Computed values

[MACE-MPA-0+D3(BJ) (machine-learned potential)] Mg₂Al₂S₃Te₂ [P-3m1, No. 164] (remark: without LO-TO splitting): highest phonon wavenumber at q = 0 (without LO–TO splitting) = 546 cm-1
[HSE06+D3(BJ)] α-SnO, +1.2% uniaxial strain along [110] (remark: doubtful: the gap is so narrow that the bands may be crossed or inverted): calculated bandgap energy = 0.13 eV; vs experiment: unstrained SnO (P4/nmm): band gap = 0.7 eV (indirect, optical absorption)
[DFT (PBEsol)] AgCu₂GaS₄ [Pmn2₁, No. 31], -3% uniaxial strain along [001], other dimensions held: calculated bandgap energy = 0.00 eV
[r2SCAN meta-GGA] BaCa₂Ag₃O₆ [C2/m, No. 12], on the lattice of BaSr2Ag3O6: mean density of states in a window of roughly ±0.4 eV centred on E_F = 0.163 states/eV per atom
[SevenNet-0 (machine-learned potential)] Ge₂Sn₂STe₃ [P4/mmm, No. 123]: formation energy = -0.18 eV atom⁻¹
[HSE06 hybrid DFT] HfO [P-62m, No. 189], -3% uniaxial strain along [11-20]: calculated E_g^dir = 0.531 eV, strain energy = 12.61 meV atom⁻¹, longitudinal stress in uniaxial tension (+) or compression (−) = -10.82 GPa
[DFT (PBEsol)] tetragonal PbTiO₃ [P4mm, No. 99], +1.5% shear strain between [110] and [001] (remark: doubtful: it relaxed to a cell whose proportions differ from the given one's by over 8%): hole effective mass (harmonic mean over directions) = 0.478 m_0, strain energy = 0.489 meV atom⁻¹, shear stress τ = 0.825 GPa
[DFT (PBEsol)] Tb₂O₃ [P-3m1, No. 164], -1% biaxial strain in the (0001) plane: a-axis length = 3.632 Å, minimum first-shell distance around Tb = 2.192 Å
[DFT (PBEsol)] Ni₃S [C2/m, No. 12], +1.8% shear strain between [010] and [100]: mean density of states in a window of roughly ±0.2 eV centred on E_F = 0.949 states/eV per atom, strain energy = 0.798 meV atom⁻¹, shear stress τ = 1.233 GPa
[HSE06 hybrid DFT] CaGa₂Bi₂ [P6₃/mmc, No. 194]: volume per atom = 30.2 Å³/atom
[r2SCAN meta-GGA] Nb₂Rh₂AlSb [I-42d, No. 122], on the lattice of Nb2Rh2InSb: bulk elastic modulus = 140 GPa
[DFT (PBEsol)] MnCoPd₂ [C2/m, No. 12], on the lattice of MnCoNi2 (remark: doubtful): mean density of states in a window of roughly ±0.2 eV centred on E_F = 1.361 states/eV per atom, ⟨v_F⟩ = 2.970 10⁵ m/s, spin polarization near the Fermi level = 27.59 %, maximum site-projected spin moment = 1.298 μB
[optPBE-vdW] YLuAu4O8 [I-4]: calculated bandgap energy = 0.00 eV
[evGW0@r²SCAN] Ge₂H₂Cl₄ [P2₁/c, No. 14]: calculated bandgap energy = 7.34 eV
[r2SCAN meta-GGA] In3GaTe3Se [Cm], +0.75% uniaxial strain along [010]: longest Se bond length in the first coordination shell = 3.007 Å, average transverse strain = -0.247 %
[r2SCAN meta-GGA] MgLaPtIn₃ [Pmma, No. 51], -1.5% biaxial strain in the (001) plane: a-axis length = 8.237 Å, b = 4.334 Å, c-axis lattice parameter = 7.650 Å, ρ = 8.547 g/cm³, mean nearest-neighbour distance = 2.800 Å, minimum first-shell distance around Mg = 2.589 Å